* Ir(111) (clean surface), surface Ir atom (bonded to 9 Ir, and to Cl of the adsorbate; 0.1 Å above the adsorbate-free surface's top heavy atom; one of 2 alike) beside intact adsorbed GaCl3, adsorbate coverage of 0.98 per nm²: PBEsol ΔSCF on r2SCAN+rVV10 geometries (remark: its lab check passed, but had no case like this; at best metastable, as a reacted form is lower) core-level Ir 4f7/2 binding energy (from the Fermi level, calibrated to one measured line) 60.61 eV, core-level Ir 4f7/2 binding-energy shift (relative to the substrate's own line) -0.19 eV